Compound  System  Theory  Remark  Result
reaction Ta((CH3)3CN)(N(CH3)2)3* → Ta((CH3)3CN)(N(CH3)2)2* + N(CH3)2* on Si-terminated TaSi2(10-12)  -  r²SCAN+rVV10//rev-vdW-DF2  the same calculation in rev-vdW-DF2 missed its lab check  forward barrier E_a,fwd, referenced to the adsorbed reactant 0.56 eV; E_TS relative to the gas-phase reactant -2.02 eV
BHOC(CH3)(CHC(CH3)(O))(ads) → BOC(CH3)(CHC(CH3)(O))(ads) + H(ads) on Mo(110)  -  RPBE//rev-vdW-DF2  -  forward barrier E_a,fwd, referenced to the adsorbed reactant 0.31 eV
Hf(NH2)Cl* dissociation into HfCl* and NH2* on the Hf/N-terminated HfN(100) surface  -  rev-vdW-DF2  this method missed its lab check; the program warned about an electronic state  forward barrier E_a,fwd, referenced to the adsorbed reactant 1.55 eV
CCCCC* dissociation into CCC* and C2* on the Ni/Si-terminated NiSi(111) surface  -  RPBE//rev-vdW-DF2  the surface itself rearranges  forward barrier E_a,fwd, referenced to the adsorbed reactant 1.39 eV
bond scission of adsorbed CF2C(O)O that gives CFC(O)O* and F* on rhodium (211)  -  RPBE//rev-vdW-DF2  -  forward barrier E_a,fwd, referenced to the adsorbed reactant 0.78 eV
surface reaction cyclo[C(CH2CH3)CH2CH2CH2CH]* → cyclo[C(CH2CH3)CH2CH2CHCH]* + H* on a δ-Ni2Si(100) surface terminated by Ni (axes chosen so that b < a < c)  -  optB88-vdW//rev-vdW-DF2  the same calculation in rev-vdW-DF2 missed its lab check  forward barrier E_a,fwd, referenced to the adsorbed reactant 0.94 eV; E_TS relative to the gas-phase reactant -0.71 eV
HCOOH* → HCOO* + H* on EtCp-precovered Ru(0001) (1.9 EtCp/nm²)  1.59 nm² cell  RPBE//rev-vdW-DF2  -  forward barrier E_a,fwd, referenced to the adsorbed reactant 0.22 eV; reverse barrier referenced to the products adsorbed separately 1.20 eV
reaction Ir(acac)(CO)2* → Ir(CH3C(O)CC(CH3)O)(CO)2* + H* on Ir(111) precovered with 7.4 Si per nm²  1.61 nm² cell, acac: acetylacetonate  RPBE//rev-vdW-DF2  -  forward barrier E_a,fwd, referenced to the adsorbed reactant 1.37 eV; E_TS relative to the gas-phase reactant 0.96 eV; coverage-induced shift of the transition-state energy from its clean-surface value, both relative to the gas phase 0.39 eV
reaction Si(CH3)3(N(C(CH3)(NCH3))(CH3))* → Me-amd* + Si(CH3)3* on Cu(111)  Me-amd: N,N'-dimethylacetamidinate  optB88-vdW//rev-vdW-DF2  the same calculation in rev-vdW-DF2 missed its lab check  forward barrier E_a,fwd, referenced to the adsorbed reactant 1.36 eV; E_TS relative to the gas-phase reactant 0.21 eV
surface dissociation step CCCC(ad) → 2 C2(ad) on Al3Sc(111), Al/Sc termination  -  rev-vdW-DF2  this method missed its lab check  forward barrier E_a,fwd, referenced to the adsorbed reactant 0.88 eV
bond-breaking step that turns adsorbed CCN into adsorbed C2 plus nitrogen adatom on Al/Ni-terminated NiAl(110)  -  RPBE//rev-vdW-DF2  -  forward barrier E_a,fwd, referenced to the adsorbed reactant 2.34 eV
cleavage of hydrogen from surface-bound CH2, with CH and H both staying adsorbed, on tetragonal MoSi2(112) terminated by silicon  -  rev-vdW-DF2  this method missed its lab check  forward barrier E_a,fwd, referenced to the adsorbed reactant 0.72 eV
reaction SiCl2N(CH3)2* → N(CH3)2* + SiCl2* on Si/Ti-terminated C54-TiSi2(131) (axes a < b < c)  -  RPBE//rev-vdW-DF2  -  forward barrier E_a,fwd, referenced to the adsorbed reactant 0.98 eV
the reaction CH3C* → CH3* + C* on Ru/Si-terminated CsCl-type RuSi(110)  -  rev-vdW-DF2  this method missed its lab check  forward barrier E_a,fwd, referenced to the adsorbed reactant 1.75 eV
splitting of SiH(CH3)2* into co-products SiHCH3* and CH3* on the (110) face of tungsten  -  optB88-vdW//rev-vdW-DF2  the same calculation in rev-vdW-DF2 missed its lab check  forward barrier E_a,fwd, referenced to the adsorbed reactant 0.34 eV
the reaction CCHCHCHC* → CHCHC* + CHC* on Al-terminated γ-TiAl(110)  -  rev-vdW-DF2  this method missed its lab check; a much lower path may exist  forward barrier E_a,fwd, referenced to the adsorbed reactant 1.47 eV